Q: What does rev-vdW-DF2 give for the reaction cyclo[CH2CHCHCHCHCH]* → C6H6* + H* on Mo/Si-terminated tetragonal MoSi2(110)?
A: The C–H distance in the transition state, breaking bond is 1.41 Å, the magnitude of the TS imaginary frequency with the slab atoms held fixed is 633 cm-1, the net charge on the adsorbate at the saddle point (Bader partitioning) is -0.32 e and the zero-point energy contribution to the forward activation barrier is -0.18 eV.

Task: estimate the rev-vdW-DF2 result for the reaction NiCp2* → Ni(cyclo[CCHCHCHCH])(Cp)* + H* on Al-terminated Ni2Al3(10-11).
Answer: C–H distance in the transition state, breaking bond 1.75 Å, magnitude of the TS imaginary frequency with the slab atoms held fixed 960 cm-1, net charge on the adsorbate at the saddle point (Bader partitioning) -1.57 e and zero-point energy contribution to the forward activation barrier -0.18 eV